DFT results

Formula	Space group	Functional	Remark	Result
SnGeSi8	#8	DFT (LDA)	-	directional harmonic mean hole mass ⟨1/mh*⟩⁻¹ 0.205 m_e; maximum phonon frequency at Γ (simulation cell) 502.8 cm-1; enthalpy of mixing ΔH_mix from the C2/m end members GeSi4 and SnSi4 4.531 meV per atom
Cs2K2TiTe4	#21	DFT (LDA)	doubtful	directional harmonic mean hole mass ⟨1/mh*⟩⁻¹ 1.300 m_e
Mg3ZnSi4O12	#5	DFT (r2SCAN)	doubtful	directional harmonic mean hole mass ⟨1/mh*⟩⁻¹ 3.477 m_e
MgPb2SnTeS3	#6	optB86b-vdW	-	directional harmonic mean hole mass ⟨1/mh*⟩⁻¹ 0.228 m_e
Sr3In2As4	#12	DFT (r2SCAN)	doubtful	directional harmonic mean hole mass ⟨1/mh*⟩⁻¹ 0.432 m_e
HgMg3S2Te2	P3m1	DFT (PBEsol)	-	directional harmonic mean hole mass ⟨1/mh*⟩⁻¹ 0.225 m_e; Hill shear modulus 13.81 GPa; VRH Young's modulus 37.50 GPa; stiffness matrix element C11 66.43 GPa; stiffness matrix element C12 37.54 GPa
CsAcTeSe	#160	MGGAC	doubtful	directional harmonic mean hole mass ⟨1/mh*⟩⁻¹ 0.921 m_e
BaSr3Mg2As4	#8	DFT (PBEsol)	-	directional harmonic mean hole mass ⟨1/mh*⟩⁻¹ 0.377 m_e; Hill shear modulus 24.45 GPa; VRH Young's modulus 61.17 GPa; Voigt-Reuss-Hill Poisson ratio ν_VRH 0.251; aggregate compressional wave velocity VP 4.143 km s⁻¹
BaTiAs2O8	#164	DFT (r2SCAN)	-	directional harmonic mean hole mass ⟨1/mh*⟩⁻¹ 1.819 m_e
Hf2PtSe6	#148	r²SCAN+D3(BJ)+SOC	-	directional harmonic mean hole mass ⟨1/mh*⟩⁻¹ 0.335 m_e
AgCuAl2S4	I-42m	DFT (r2SCAN)	-	directional harmonic mean hole mass ⟨1/mh*⟩⁻¹ 0.712 m_e; Hill shear modulus 28.05 GPa; VRH Young's modulus 75.42 GPa; stiffness matrix element C11 106.4 GPa; stiffness matrix element C12 73.32 GPa
RbYIn2I6	#146	DFT (r2SCAN)	-	directional harmonic mean hole mass ⟨1/mh*⟩⁻¹ 0.806 m_e; Hill shear modulus 1.80 GPa; VRH Young's modulus 5.13 GPa; stiffness matrix element C11 14.54 GPa; stiffness matrix element C12 12.55 GPa
Sb4S3SeTe2	R3m	r²SCAN+D3(BJ)	doubtful: the gap is so narrow that the bands may be inverted	directional harmonic mean hole mass ⟨1/mh*⟩⁻¹ 0.287 m_e
Sn2PbSiO8	#65	r²SCAN+rVV10	-	directional harmonic mean hole mass ⟨1/mh*⟩⁻¹ 1.672 m_e
AgAlSnS4	I-4	DFT (PBEsol)	doubtful	directional harmonic mean hole mass ⟨1/mh*⟩⁻¹ 0.471 m_e
LiIn2AlCl6	Fm-3m	LDA (VWN)	-	directional harmonic mean hole mass ⟨1/mh*⟩⁻¹ 0.847 m_e